At the r2SCAN level, SrPd4Sn2 in P42/mnm shows an intraband plasma frequency of 4.21 eV, an rms electron group velocity at EF of 4.70 ×10⁵ m/s, a product of resistivity and mean free path of 14.6 ×10⁻¹⁶ Ω m², a minimum plasma frequency of 3.79 eV, a maximum plasma frequency of 4.93 eV and a figure of merit ρλ along the optimal transport axis of 13.0 ×10⁻¹⁶ Ω m².
According to r2SCAN, VRhPdAu in P4mm, no. 99 has an intraband plasma frequency of 5.19 eV, an rms electron group velocity at EF of 4.79 ×10⁵ m/s, a product of resistivity and mean free path of 9.24 ×10⁻¹⁶ Ω m², a minimum plasma frequency of 2.93 eV, a maximum plasma frequency of 6.01 eV and a figure of merit ρλ along the optimal transport axis of 6.99 ×10⁻¹⁶ Ω m².
At the r2SCAN level, TiTaSn in I4/mmm shows an intraband plasma frequency of 3.02 eV, an rms electron group velocity at EF of 3.68 ×10⁵ m/s, a product of resistivity and mean free path of 20.8 ×10⁻¹⁶ Ω m², a minimum plasma frequency of 3.01 eV, a maximum plasma frequency of 3.05 eV and a figure of merit ρλ along the optimal transport axis of 19.7 ×10⁻¹⁶ Ω m².
According to r2SCAN, CaRu4B4 in P4_2/nmc, no. 137 has an intraband plasma frequency of 3.35 eV, an rms electron group velocity at EF of 2.45 ×10⁵ m/s, a product of resistivity and mean free path of 11.5 ×10⁻¹⁶ Ω m², a minimum plasma frequency of 2.98 eV, a maximum plasma frequency of 3.51 eV and a figure of merit ρλ along the optimal transport axis of 10.5 ×10⁻¹⁶ Ω m².